{"formula": "O vacancy near the interface of amorphous Al2O3 on monolayer MoS2", "case": "1.5 Å from interface 1 in a-Al2O3, coordinated by 3 Al", "xc": "HSE06+D3(BJ)", "remark": "one site in one model; one charge is only metastable; a charge may be bound only by the small cell; this method missed its lab check; includes rebonding", "frozen-geometry 0 → +1 transition level above the valence-band top of monolayer MoS2 [eV]": 0.72, "relaxation energy after the vertical transition from charge 0 to +1 [eV]": 1.51, "configuration coordinate displacement ΔQ for the +1/0 transition [amu^½ Å]": 8.3}